Computed values

SiGe(110) with a RuSb overlayer by r2SCAN => interface energy -0.07 J/m²